DFT results

1. Al₂Sc (#227), (Cᵢ–V(Sc)) defect complex, in a hole beside the vacant site: RPBE (remark: not checked against measurements) formation energy relative to that of another arrangement of the same pair -0.01 eV, E_f − E_f,min for C sites, Al-rich limit bounded by zero native defect formation energy 0.92 eV, E_f − E_f,min for C sites, Sc-rich limit bounded by zero native defect formation energy 2.77 eV, formation energy relative to the most stable C site, at the midpoint of the chemical potential range 1.84 eV